DFT results

NaLuC2O6 in No. 15; HSE; calculated energy gap: 6.68 eV
Ba-Ag-In-Bi compound BaAgInBi2 in No. 119; r²SCAN+rVV10; ε′(633 nm): 15; imaginary part of the dielectric function at 633 nm: 16
magnesium nickel fluoride MgNiF6 in No. 148; HSE; calculated minimum direct band gap: 4.17 eV; calculated E_g (with SOC): 4.17 eV
Mg-Ag-Au compound Mg4Ag3Au in No. 166; r²SCAN; unscreened Drude plasma energy: 8.03 eV; smallest principal Drude plasma energy ħω_p: 7.81 eV; ħω of the lowest plasmon: 7.95 eV; localized surface plasmon resonance quality factor −ε_1/ε_2 at 633 nm: 0.74; percentage of solar radiation absorbed by an opaque slab: 17 %; T_lum (film thickness 10 nm): 20 %
CaIr2 in P63/mmc; r²SCAN; lightness in the CIE L*a*b* color space: 83; color coordinate a*: 0.00; colour coordinate b*: 1; CIELAB chroma C*: 1
Tm3B5O12 in No. 53; r²SCAN; first-neighbor distance r(B–O): 1.40 Å; first-neighbor distance r(Tm–O): 2.15 Å
Ta4SiC2P in P-6m2; r²SCAN; density of states at the Fermi energy including spin-orbit interaction: 0.26 per eV per atom; binding energy per atom relative to free atoms (SOC included): 7.37 eV atom⁻¹
lithium silver aluminum telluride LiAgAl2Te4 in No. 82; HSE; calculated minimum direct band gap: 2.79 eV; calculated E_g (with SOC): 2.55 eV; calculated direct band gap with SOC: 2.55 eV